Formula  Case  Method  Remark  Result
aqueous conversion of [In(C6H5O7)(H2O)3] (octahedral, singlet, ligand bound by 1 alcohol O and 2 carboxyl O, protonated at carboxyl O) to [In(C6H6O7)(OH)(H2O)2] (octahedral, singlet, ligand bound by 1 alcohol O and 2 carboxyl O, protonated at carboxyl O ×2)  balanced by liquid water; ligand, in any protonation state: citrate  r²SCAN-D4/SMD//B3LYP-D4 with no outer waters  not checked against measurements  standard ΔG at 25 °C 17.4 kJ/mol
ferroelectric orthorhombic (Pca2_1) HfO2 with 1.56% uncompensated oxygen vacancies (per O site)  pseudomorphic to the polar phase's (001) plane biaxially strained by +2%, adopting its own minimum-energy orientation, Hf32O63 cell  HSE06 on r²SCAN+rVV10 geometries  not checked against measurements  calculated band gap (counting any defect levels) 2.67 eV
molybdenum interstitial in amorphous W4N  initial guess: largest voids, structure relaxed, mean across sites  r2SCAN meta-GGA  this method missed its lab check; a learned potential made the glass; other atoms move most in some hops; single hops understate the barrier to diffusion  migration barrier of the lowest-energy single hop, relative to its starting site 1.67 eV; dissolution energy at the saddle point of the lowest-barrier hop, relative to bulk Mo 2.58 eV
O vacancy in amorphous In–Ga–Zn–O with a cation ratio In:Ga:Zn of 2:1:1  realization no. 5 of the 171-atom cell  HSE06 + transition-state theory with r²SCAN prefactors  a learned potential made the glass; not checked against measurements  log₁₀(D / cm² s⁻¹) at 100 °C for EF = E_CBM, including trapping at q = 0 -23.0; log₁₀(D / cm² s⁻¹) at 200 °C for EF = E_CBM, including trapping at q = 0 -18.3; log₁₀(D / cm² s⁻¹) at 300 °C for EF = E_CBM, including trapping at q = 0 -15.3; log₁₀(D / cm² s⁻¹) at 400 °C for EF = E_CBM, including trapping at q = 0 -13.2